Simulation summary

## Nb6MnCu (space group I4/mmm)
r²SCAN results
V/N: 17 Å3/atom

## Ti10Ge6C (space group P-31m)
r²SCAN results
ħω_p: 2.14 eV
root mean square (RMS) electron velocity on the Fermi surface: 2.29 ×10⁵ m/s
interconnect figure of merit ρλ: 27.0 ×10⁻¹⁶ Ω m²
lowest plasma frequency ωp: 1.59 eV
max. plasma freq.: 2.95 eV
ρλ product along the best axis: 16.4 ×10⁻¹⁶ Ω m²

## NaV2SbO8 (space group C2/m, monoclinic)
r²SCAN results
electric field gradient Vzz at Na: 0.76 ×10²¹ V/m²
ηQ(Na): 0.54
Na quadrupolar coupling constant CQ (absolute value): 1.90 MHz
max. NQR freq. (Na): 0.995 MHz
electric field gradient Vzz at V: 2.66 ×10²¹ V/m²
ηQ(V): 0.87

## Sc3Pd2 (space group P4/mbm, tetragonal)
r²SCAN results
scandium 3d density of states at the Fermi energy per eV per scandium atom: 0.82
palladium 4d density of states at the Fermi energy per eV per palladium atom: 0.10

## Mg6PdSn (space group P4/mmm)
r²SCAN results
ε″ (interband, 3 eV): 9.1
ε″ (interband, 5 eV): 2.5

## Ba6IrCu2 (space group Pnnm, orthorhombic)
r²SCAN results
ħω_p: 1.83 eV
root mean square (RMS) electron velocity on the Fermi surface: 3.29 ×10⁵ m/s
interconnect figure of merit ρλ: 52.1 ×10⁻¹⁶ Ω m²
lowest plasma frequency ωp: 1.74 eV
max. plasma freq.: 1.92 eV
ρλ product along the best axis: 49.3 ×10⁻¹⁶ Ω m²

## GdPaRh2 (space group P21/m, monoclinic)
r²SCAN results
protactinium 5f occupation number per atom: 1.6
band center ε_5f − EF of occupied Pa states: -2.13 eV
rhodium 4d occupation number per atom: 8.2
band center ε_4d − EF of occupied Rh states: -3.11 eV

## La6Rh2IrTe3 (space group C2/m, monoclinic)
r²SCAN+rVV10 results
electronic density of states N(EF) with SO coupling: 0.62 per eV per atom

## Ca4As3 (space group Pbam, orthorhombic)
r²SCAN+rVV10 results
hole effective mass along a: 0.40 mₑ
c-axis hole mass mh,c: 1.5 mₑ
hole effective mass along b: 1.6 mₑ

## YNi (space group Cmcm, orthorhombic)
r²SCAN results
ħω_p: 4.31 eV
root mean square (RMS) electron velocity on the Fermi surface: 4.39 ×10⁵ m/s
interconnect figure of merit ρλ: 12.2 ×10⁻¹⁶ Ω m²
lowest plasma frequency ωp: 3.27 eV
max. plasma freq.: 5.07 eV
ρλ product along the best axis: 8.95 ×10⁻¹⁶ Ω m²

## NbMoIrPt (space group Pmmm, orthorhombic)
r²SCAN results
450 nm reflectance: 61 %
550 nm reflectance: 60 %
633 nm reflectance: 60 %
650 nm reflectance: 60 %

## Ba3Sr3Sb2As4 (space group P-62m, hexagonal)
HSE06 results
theoretical smallest valence-to-conduction band separation at the same k-point: 1.18 eV
theoretical band gap in the presence of spin-orbit coupling: 0.55 eV
theoretical min. direct gap (incl. SOC): 1.15 eV

## YNi4B (space group P6/mmm)
r²SCAN results
ħω_p: 3.57 eV
root mean square (RMS) electron velocity on the Fermi surface: 4.05 ×10⁵ m/s
interconnect figure of merit ρλ: 16.4 ×10⁻¹⁶ Ω m²
lowest plasma frequency ωp: 2.73 eV
max. plasma freq.: 4.83 eV
ρλ product along the best axis: 9.38 ×10⁻¹⁶ Ω m²

## HgAl2Te3Se (space group P1, triclinic)
r²SCAN+rVV10 results
mercury 5d occupation number per atom: 10
mercury 5d band centre (filled states only, valence band top at zero): -6.56 eV
aluminum 3p occupation number per atom: 1.8
tellurium 5s occupation number per atom: 1.7
tellurium 5s band centre (filled states only, valence band top at zero): -10.70 eV
tellurium 5p occupation number per atom: 4.5

## Y4Pd3Cu (space group Pmm2, orthorhombic)
r²SCAN results
electric field gradient Vzz at Cu: -3.99 ×10²¹ V/m²
ηQ(Cu): 0.37
Cu quadrupolar coupling constant CQ (absolute value): 21.2 MHz
max. NQR freq. (Cu): 10.8 MHz

## Ti9Zn2Al (space group P4/mmm, tetragonal)
r²SCAN results
absorption cross section per unit volume of a small sphere in water from 400 to 700 nm: 15 μm²/μm³
absorption cross section per unit volume of a small sphere in water from 700 to 1350 nm: 4.6 μm²/μm³